{"formula": "TiZr3", "sg": "Pm-3m", "xc": "WC", "volume [Å³ per atom]": 21.0}